Simulation summary

crystal, space group, functional, result
LiAl5Se8, "P-42m, tetragonal", r²SCAN+rVV10, V_zz at the Li nucleus -0.077 ×10²¹ V/m²; Li-site field-gradient asymmetry parameter 0.00; magnitude of the Li quadrupole coupling constant 0.074 MHz; Li NQR frequency ν_NQR (highest line) 0.037 MHz
Rh2CuSb, "I4/mmm, tetragonal", DFT (r2SCAN), V_zz at the Rh nucleus 3.20 ×10²¹ V/m²; Rh-site field-gradient asymmetry parameter 0.00; V_zz at the Cu nucleus -1.53 ×10²¹ V/m²; Cu-site field-gradient asymmetry parameter 0.00; magnitude of the Cu quadrupole coupling constant 8.15 MHz; Cu NQR frequency ν_NQR (highest line) 4.08 MHz
LiAgRhF5, "C2/c, monoclinic", DFT (r2SCAN), V_zz at the Rh nucleus 5.04 ×10²¹ V/m²; Rh-site field-gradient asymmetry parameter 0.55
MoO2ICl, "Cc, monoclinic", r²SCAN+rVV10, V_zz at the Mo nucleus -18.6 ×10²¹ V/m²; Mo-site field-gradient asymmetry parameter 0.17; magnitude of the Mo quadrupole coupling constant 9.89 MHz; Mo NQR frequency ν_NQR (highest line) 2.95 MHz; V_zz at the I nucleus -39.6 ×10²¹ V/m²; I-site field-gradient asymmetry parameter 0.07
SiAt4O12, P-1, DFT (r2SCAN), V_zz at the Si nucleus -1.24 ×10²¹ V/m²; Si-site field-gradient asymmetry parameter 0.61
CuAl, "P-6m2, hexagonal", DFT (r2SCAN), V_zz at the Cu nucleus 0.61 ×10²¹ V/m²; Cu-site field-gradient asymmetry parameter 0.00; magnitude of the Cu quadrupole coupling constant 3.23 MHz; Cu NQR frequency ν_NQR (highest line) 1.62 MHz; V_zz at the Al nucleus -1.15 ×10²¹ V/m²; Al-site field-gradient asymmetry parameter 0.00
BaCuSi2O6, I4/mmm, DFT (r2SCAN), V_zz at the Ba nucleus 6.16 ×10²¹ V/m²; Ba-site field-gradient asymmetry parameter 0.00; magnitude of the Ba quadrupole coupling constant 35.2 MHz; Ba NQR frequency ν_NQR (highest line) 17.6 MHz; V_zz at the Cu nucleus -2.73 ×10²¹ V/m²; Cu-site field-gradient asymmetry parameter 0.00
RaMn2O3, "Immm, orthorhombic", r²SCAN+U, V_zz at the Ra nucleus 18.7 ×10²¹ V/m²; Ra-site field-gradient asymmetry parameter 0.11; V_zz at the Mn nucleus 1.01 ×10²¹ V/m²; Mn-site field-gradient asymmetry parameter 0.03; magnitude of the Mn quadrupole coupling constant 8.03 MHz; Mn NQR frequency ν_NQR (highest line) 2.41 MHz
CeScS3, Pnma, DFT (r2SCAN), V_zz at the Sc nucleus 1.44 ×10²¹ V/m²; Sc-site field-gradient asymmetry parameter 0.33; magnitude of the Sc quadrupole coupling constant 7.65 MHz; Sc NQR frequency ν_NQR (highest line) 1.62 MHz
FeCr2Se4, "C2/m, monoclinic", DFT (r2SCAN), V_zz at the Fe nucleus -14.3 ×10²¹ V/m²; Fe-site field-gradient asymmetry parameter 0.16; V_zz at the Cr nucleus -0.91 ×10²¹ V/m²; Cr-site field-gradient asymmetry parameter 0.08; magnitude of the Cr quadrupole coupling constant 3.31 MHz; Cr NQR frequency ν_NQR (highest line) 1.66 MHz
NbMn3Pt12, P4/mmm, DFT (r2SCAN), V_zz at the Nb nucleus -0.33 ×10²¹ V/m²; Nb-site field-gradient asymmetry parameter 0.00; magnitude of the Nb quadrupole coupling constant 2.57 MHz; Nb NQR frequency ν_NQR (highest line) 0.429 MHz
Pd2HfTe3, "P2_1/m, monoclinic", r²SCAN+rVV10, V_zz at the Hf nucleus -6.00 ×10²¹ V/m²; Hf-site field-gradient asymmetry parameter 0.70; magnitude of the Hf quadrupole coupling constant 489 MHz; Hf NQR frequency ν_NQR (highest line) 99.3 MHz
La3Au2Zn2Si4, "Immm, orthorhombic", DFT (r2SCAN), V_zz at the Zn nucleus -3.60 ×10²¹ V/m²; Zn-site field-gradient asymmetry parameter 0.01; magnitude of the Zn quadrupole coupling constant 10.6 MHz; Zn NQR frequency ν_NQR (highest line) 3.19 MHz
Zr6CN5, "C2/m, monoclinic", DFT (r2SCAN), V_zz at the C nucleus -0.10 ×10²¹ V/m²; C-site field-gradient asymmetry parameter 0.50
La4RhPtAu2, "P2/m, monoclinic", DFT (r2SCAN), V_zz at the Rh nucleus -2.30 ×10²¹ V/m²; Rh-site field-gradient asymmetry parameter 0.16
DyCrO4, I4122, r²SCAN+U, V_zz at the Cr nucleus 10.6 ×10²¹ V/m²; Cr-site field-gradient asymmetry parameter 0.26; magnitude of the Cr quadrupole coupling constant 38.3 MHz; Cr NQR frequency ν_NQR (highest line) 19.4 MHz; V_zz at the O nucleus -4.26 ×10²¹ V/m²; O-site field-gradient asymmetry parameter 0.97
Rh2SiAs, "Pmc2_1, orthorhombic", DFT (r2SCAN), V_zz at the Si nucleus -3.70 ×10²¹ V/m²; Si-site field-gradient asymmetry parameter 0.94; V_zz at the As nucleus -8.08 ×10²¹ V/m²; As-site field-gradient asymmetry parameter 0.84; magnitude of the As quadrupole coupling constant 60.8 MHz; As NQR frequency ν_NQR (highest line) 33.7 MHz
Ca2SnGe, "Amm2, orthorhombic", DFT (r2SCAN), V_zz at the Sn nucleus -19.0 ×10²¹ V/m²; Sn-site field-gradient asymmetry parameter 0.56; V_zz at the Ge nucleus -10.5 ×10²¹ V/m²; Ge-site field-gradient asymmetry parameter 0.41; magnitude of the Ge quadrupole coupling constant 49.6 MHz; Ge NQR frequency ν_NQR (highest line) 8.15 MHz
K3TlCe2Se6, C2/m, r²SCAN+rVV10, V_zz at the Tl nucleus 4.67 ×10²¹ V/m²; Tl-site field-gradient asymmetry parameter 0.27
Sr2MgPd4Bi3, "P-4m2, tetragonal", r²SCAN+rVV10, V_zz at the Sr nucleus 1.01 ×10²¹ V/m²; Sr-site field-gradient asymmetry parameter 0.54; magnitude of the Sr quadrupole coupling constant 7.43 MHz; Sr NQR frequency ν_NQR (highest line) 1.21 MHz; V_zz at the Mg nucleus 0.85 ×10²¹ V/m²; Mg-site field-gradient asymmetry parameter 0.00
Rb5LaO4, "Pmmn, orthorhombic", r²SCAN+rVV10, V_zz at the La nucleus 6.73 ×10²¹ V/m²; La-site field-gradient asymmetry parameter 0.42; magnitude of the La quadrupole coupling constant 33.5 MHz; La NQR frequency ν_NQR (highest line) 7.05 MHz
Rh6In3Sn2B2, "P-62m, hexagonal", DFT (r2SCAN), V_zz at the Sn nucleus 10.1 ×10²¹ V/m²; Sn-site field-gradient asymmetry parameter 0.00
CaAgScTe3, "P2_1/m, monoclinic", r²SCAN+rVV10, V_zz at the Ag nucleus 2.34 ×10²¹ V/m²; Ag-site field-gradient asymmetry parameter 0.77; V_zz at the Ca nucleus -1.26 ×10²¹ V/m²; Ca-site field-gradient asymmetry parameter 0.62; magnitude of the Ca quadrupole coupling constant 1.24 MHz; Ca NQR frequency ν_NQR (highest line) 0.255 MHz
Mg5Ga5Sn, "P-6m2, hexagonal", DFT (r2SCAN), V_zz at the Sn nucleus 1.95 ×10²¹ V/m²; Sn-site field-gradient asymmetry parameter 0.00